Calculated properties

Task: estimate the DFT-r2SCAN result for CaSr2Cs3F9 in P-3m1.
Answer: m_e* (DOS) 0.46 mₑ, effective density of states in the conduction band at 300 K 7.9e+18 cm⁻³, energy separation to the next conduction band 1.03 eV, hole eff. mass 9.5 mₑ, density of states effective mass of holes 25 mₑ and hole effective density of states (Nv) at 300 K 3.2e+21 cm⁻³

Q: What does DFT-r2SCAN give for ZnLaPO in P4/nmm?
A: The m_e* (DOS) is 0.35 mₑ, the effective density of states in the conduction band at 300 K is 5.1e+18 cm⁻³, the energy separation to the next conduction band is 0.74 eV, the hole eff. mass is 0.53 mₑ, the density of states effective mass of holes is 1.7 mₑ and the hole effective density of states (Nv) at 300 K is 5.6e+19 cm⁻³.

Task: estimate the r²SCAN+rVV10 result for C16H18RuS2 in P-1.
Answer: m_e* (DOS) 3.9 mₑ, effective density of states in the conduction band at 300 K 1.9e+20 cm⁻³, energy separation to the next conduction band 0.09 eV, hole eff. mass 13 mₑ, density of states effective mass of holes 7.3 mₑ and hole effective density of states (Nv) at 300 K 5e+20 cm⁻³

Q: What does r²SCAN+rVV10 give for ULa3K4Te8 in R-3m?
A: The m_e* (DOS) is 0.50 mₑ, the effective density of states in the conduction band at 300 K is 8.8e+18 cm⁻³, the gap to the next-higher conduction band in the same spin channel is 0.02 eV, the separation between the spin-up and spin-down conduction band minima is 0.13 eV, the hole eff. mass is 21 mₑ and the density of states effective mass of holes is 9.2 mₑ.

Q: What does DFT-r2SCAN give for spinel FeLu2S4?
A: The m_e* (DOS) is 1.3 mₑ, the effective density of states in the conduction band at 300 K is 3.7e+19 cm⁻³, the gap to the next-higher conduction band in the same spin channel is 0.12 eV, the hole eff. mass is 2.3 mₑ, the density of states effective mass of holes is 2.2 mₑ and the hole effective density of states (Nv) at 300 K is 7.9e+19 cm⁻³.

Q: What does r²SCAN+rVV10 give for C13H11ClO3 in P2_1?
A: The m_e* (DOS) is 6.8 mₑ, the effective density of states in the conduction band at 300 K is 4.4e+20 cm⁻³, the energy separation to the next conduction band is 0.00 eV, the hole eff. mass is 12 mₑ, the density of states effective mass of holes is 8.5 mₑ and the hole effective density of states (Nv) at 300 K is 6.2e+20 cm⁻³.

Task: estimate the DFT-r2SCAN result for Bi2AuNpO8 in P-1.
Answer: m_e* (DOS) 31 mₑ, effective density of states in the conduction band at 300 K 4.4e+21 cm⁻³, energy separation to the next conduction band 0.46 eV, hole eff. mass 1.6 mₑ, density of states effective mass of holes 2.6 mₑ and hole effective density of states (Nv) at 300 K 1.1e+20 cm⁻³

Task: estimate the DFT-r2SCAN result for PuNa2S3 in C2/m.
Answer: m_e* (DOS) 9.1 mₑ, effective density of states in the conduction band at 300 K 6.9e+20 cm⁻³, gap to the next-higher conduction band in the same spin channel 0.00 eV, separation between the spin-up and spin-down conduction band minima 1.33 eV, hole eff. mass 1.4 mₑ and density of states effective mass of holes 1.4 mₑ

Q: What does DFT-r2SCAN give for Li2BeSiS4 in I-4?
A: The m_e* (DOS) is 0.43 mₑ, the effective density of states in the conduction band at 300 K is 7.2e+18 cm⁻³, the energy separation to the next conduction band is 1.33 eV, the hole eff. mass is 1.4 mₑ, the density of states effective mass of holes is 1.5 mₑ and the hole effective density of states (Nv) at 300 K is 4.8e+19 cm⁻³.

Task: estimate the r²SCAN+rVV10 result for KCs2Cl3 in P-3m1.
Answer: m_e* (DOS) 0.43 mₑ, effective density of states in the conduction band at 300 K 7e+18 cm⁻³, energy separation to the next conduction band 1.08 eV, hole eff. mass 6.7 mₑ, density of states effective mass of holes 13 mₑ and hole effective density of states (Nv) at 300 K 1.2e+21 cm⁻³

Task: estimate the DFT-r2SCAN result for Sr3ZnPdO6 in R-3c.
Answer: m_e* (DOS) 22 mₑ, effective density of states in the conduction band at 300 K 2.5e+21 cm⁻³, energy separation to the next conduction band 0.00 eV, hole eff. mass 2.4 mₑ, density of states effective mass of holes 5.1 mₑ and hole effective density of states (Nv) at 300 K 2.9e+20 cm⁻³

Task: estimate the r²SCAN+U+rVV10 result for VSn3Br8 in R-3m.
Answer: m_e* (DOS) 1.5 mₑ, effective density of states in the conduction band at 300 K 4.5e+19 cm⁻³, gap to the next-higher conduction band in the same spin channel 0.25 eV, hole eff. mass 2.4 mₑ, density of states effective mass of holes 3.1 mₑ and hole effective density of states (Nv) at 300 K 1.4e+20 cm⁻³